| Compound | Case | Method | Remark | Result |
|---|---|---|---|---|
| bare Ru(0001) surface | bis(ethylcyclopentadienyl)ruthenium adsorbed on a full inhibitor layer of phenylphosphonic acid (bound by PhPO3H2 → PC6H6O3* + ½ H2; 1.9 per nm²), supercell area 1.57 nm², p_gas = 10 Pa | transition-state theory on optB88-vdW//r²SCAN+rVV10 | not checked against measurements; with estimated vibrations | log10 of the equilibrium fractional coverage by the intact molecule at 250 °C, ignoring reactions -3.1 |
| bare W(110) surface | tetrakis(dimethylamido)hafnium adsorbed on a full inhibitor layer of phenol (bound by phenol → C6H5O* + ½ H2; 2.7 per nm²), supercell area 1.48 nm², p_gas = 10 Pa | transition-state theory on optB88-vdW//r²SCAN+rVV10 | not checked against measurements; with estimated vibrations | log10 of the equilibrium fractional coverage by the intact molecule at 250 °C, ignoring reactions -4.7 |
| bare TiN(100) slab | bis(acetylacetonato)dioxomolybdenum adsorbed, supercell area 1.78 nm², p_gas = 10 Pa | transition-state theory on optB88-vdW//r²SCAN+rVV10 | not checked against measurements; crowded by its periodic images; the adsorbed molecule has a nearly broken bond | log10 of the equilibrium fractional coverage by the intact molecule at 250 °C, ignoring reactions 0.0 |
| bare Cu(110) | MoCl5 adsorbed on a full inhibitor layer of (dimethylamino)trimethylsilane (bound by SiMe3(NMe2) → SiC5H14N* + ½ H2; 1.9 per nm²), 1.08 nm² cell, gas at 10 Pa | transition-state theory on optB88-vdW//r²SCAN+rVV10 | not checked against measurements; the inhibitors move aside, over an unknown barrier; with estimated vibrations | log10 of the equilibrium fractional coverage by the intact molecule at 400 °C, ignoring reactions 0.0 |
| amorphous SiO2 surface bearing 4.1 OH groups per nm² | H2 adsorbed on a full inhibitor layer of CF3COOH (bound by CF3COOH + OH* → C2O2F3* + H2O; 3.4 per nm²), supercell area 1.45 nm², p_gas = 10 Pa | transition-state theory on optB88-vdW//r²SCAN+rVV10 | r2SCAN+rVV10 missed its lab check on layers' densities and losses; one patch of a glass that a learned potential made; the slab has a lower form | log10 of the equilibrium fractional coverage by the intact molecule at 250 °C, ignoring reactions -6.7 |
| bare Mo(110) surface | Si(NCO)4 adsorbed on a full inhibitor layer of butanethiol (bound by BuSH → C4H9S* + ½ H2; 5.9 per nm²), supercell area 1.54 nm², p_gas = 10 Pa | transition-state theory on optB88-vdW//r²SCAN+rVV10 | not checked against measurements; its electronic state is in doubt; with estimated vibrations | log10 of the equilibrium fractional coverage by the intact molecule at 250 °C, ignoring reactions -8.8 |
| amorphous HfO2 surface bearing 6.7 OH groups per nm² | (cyclopentadienyl)trimethoxohafnium adsorbed on a full inhibitor layer of acetic acid (bound by AcOH + OH* → C2H3O2* + H2O; 6.7 per nm²), less one molecule per cell,, supercell area 1.19 nm², p_gas = 10 Pa | transition-state theory on ωB97M-V//r²SCAN+rVV10 | not checked against measurements; one patch of a glass that a learned potential made; with estimated vibrations | log10 of the equilibrium fractional coverage by the intact molecule at 250 °C, ignoring reactions -5.0 |